DFT results

Calculations on O on C's site in 4H-SiC (P63mc) (4H polytype, hexagonal (h) C site, neutral, O relaxed off the site, 1e20 defects/cm³, averaged over directions) with PBEsol (partly with r²SCAN force constants) + T-matrix and Boltzmann transport (remark: the same calculation in r2SCAN missed its lab check; from a small supercell, whose images affect the defect strongly) yield a relative decrease in lattice thermal conductivity κL at 300 K of 63 % and a Δ(1/κ) at 300 K of 4.0 m K/kW.

Calculations on Ir_C in C (#227) (defect charge +1, concentration 1e20 cm⁻³, carrier-phonon scattering not included) with PBEsol (partly with r²SCAN force constants) + T-matrix and Boltzmann transport (remark: the same calculation in r2SCAN missed its lab check on dopants that give free carriers; from a small supercell, whose images affect the defect strongly) yield a relative decrease in lattice thermal conductivity κL at 300 K of 79 % and a Δ(1/κ) at 300 K of 1.7 m K/kW.

With r²SCAN + T-matrix and Boltzmann transport, we obtain for C on B's site in BN (F-43m) (charge +1, no free-carrier scattering, 1e20 defects/cm³) (remark: this method missed its lab check on dopants that give free carriers; the defect's scattering is probably a little low) a relative decrease in lattice thermal conductivity κL at 300 K of 5.9 % and a Δ(1/κ) at 300 K of 0.076 m K/kW.